r2SCAN meta-GGA predicts that Sr3Au4In7 in C2/m has an average atomic basin volume of strontium from Bader analysis of 19.6 Å³, an average atomic basin volume of gold from Bader analysis of 29.7 Å³ and an average atomic basin volume of indium from Bader analysis of 24.6 Å³.
r2SCAN+rVV10 gives Y5TeSe5 in C2/m a volume-normalized absorption cross section of a small nanosphere in water (400–700 nm) of 9.7 μm²/μm³ and a volume-normalized absorption cross section of a small nanosphere in water (700–1350 nm) of 30 μm²/μm³.
r2SCAN meta-GGA gives Sc4CP2 in Pbam a plasma frequency ω_p of 2.28 eV, an rms Fermi velocity ⟨v_F²⟩^(1/2) of 2.45 ×10⁵ m/s, a product of electrical resistivity ρ and carrier mean free path λ of 25.2 ×10⁻¹⁶ Ω m², a minimum unscreened plasma frequency of 1.69 eV, a largest principal value of ω_p of 2.63 eV and a ρλ product along the best axis of 19.9 ×10⁻¹⁶ Ω m².
r2SCAN meta-GGA predicts that KCaReH9 in Pnma has a worst-axis resistivity scaling figure of merit ρ_0 × λ of 241 ×10⁻¹⁶ Ω m².
r2SCAN meta-GGA predicts that Hf2TiNi4Ge4 in Immm has an elastic tensor component C11 of 304 GPa, an elastic tensor component C12 of 120 GPa, an elastic tensor component C13 of 99.8 GPa, an elastic tensor component C22 of 264 GPa, an elastic tensor component C23 of 101 GPa and an elastic tensor component C33 of 330 GPa.
r2SCAN+rVV10 shifted to the HSE06 gap predicts that C12H10AgN3O5 in C2 has an absorption threshold for vertical transitions at α = 1 μm⁻¹ of 3.29 eV, a theoretical absorption edge offset above E_g of 0.02 eV, an absorption threshold for vertical transitions at α = 10 μm⁻¹ of 4.66 eV, a linear absorption coefficient (direct transitions, 589 nm) of 0.00 per μm and an ideal PCE at 0.5 μm absorber thickness (direct transitions only) of 2.1 %.
r2SCAN+U predicts that CuNiP2O7 in C2 has an average Bader charge of Cu of 1.35 e, an average Bader charge of Ni of 1.45 e, an average Bader charge of P of 3.90 e and an average Bader charge of O of -1.51 e.
r2SCAN meta-GGA gives Sc2Zr3N4 in P-3m1 a magnetization of 0.041 T and a spin polarisation at the Fermi level of 30 %.
r2SCAN meta-GGA predicts that CaMn6Ge6 in P6/mmm (remark: metallic, and in good metals electrons carry most of the heat) has a bulk/shear modulus ratio of 1.38, a P-wave velocity V_P of 5.87 km/s, a transverse sound velocity of 3.57 km/s, a mean acoustic wave velocity of 3.94 km/s, a Debye temperature T_D of 479 K and a minimum lattice thermal conductivity of 1.2 W/m-K.
r2SCAN meta-GGA predicts that Mg2Ni2Zn in P4/mbm has a λ_dip (reflectance) of 440 nm and a reflectance R(λ_dip) of 48 %.
r2SCAN meta-GGA predicts that BaIrCuGa2 in P4/mmm has an optical dielectric constant (real part, 633 nm) of 13 and an imaginary dielectric function ε_2(633 nm) of 10.
r2SCAN+rVV10 gives bismuth disulfide in C2/m a CBM effective mass of 0.50 m₀.
r2SCAN meta-GGA gives AgGa2 in P-3m1 a bulk elastic modulus of 78 GPa.
r2SCAN meta-GGA predicts that La3Y2In3 in Immm has a formation energy per atom of -0.47 eV per atom.
r2SCAN+U predicts that manganese dioxide in Pbcn has a valence-band separation E_v1 − E_v2 within the VBM spin channel of 0.47 eV.
r2SCAN meta-GGA predicts that MgPd2Zn2 in P4/mbm has an average Bader charge of Mg of 1.56 e, an average Bader charge of Pd of -0.96 e and an average Bader charge of Zn of 0.18 e.